{"formula": "P2TeO4F6", "sg": "Fdd2", "xc": "r2SCAN", "calculated least direct gap [eV]": 5.62}